Calculated properties

Crystal	System	Theory	Remark	Result
C substituting for O, with H added, near the a-Al2O3/a-InGaZnO4 interface	6.3 Å into the amorphous InGaZnO4 from interface 2	HSE06	one site in one model; a metastable level; the glass itself may hold the carrier; the passivant doesn't stay bonded at the defect; includes a wider rearrangement of the stack; this method missed its lab check	transition level above valence band of amorphous InGaZnO4 (+4/+3) 1.82 eV
substitutional C on an O site near the amorphous SiO2/amorphous InGaZnO4 interface	2.5 Å into the amorphous InGaZnO4 from interface 2	r²SCAN	one site in one model; one charge is only metastable; the glass itself may hold the carrier; includes a wider rearrangement of the stack; an unsure charge correction; the same calculation in HSE06 missed its lab check	transition level above valence band of amorphous InGaZnO4 (+6/+5) 1.86 eV
interstitial O near the interface of amorphous HfO2 on amorphous InGaZnO4	0.8 Å into the amorphous HfO2 from interface 2, bonded to 1 Hf + 1 In + 1 O at charge 0, bonded to 3 Hf + 1 In at charge -2	r²SCAN	one site in one model; not converged with the cell's size; the same calculation in HSE06 missed its lab check	transition level above valence band of amorphous InGaZnO4 (0/-2) 1.27 eV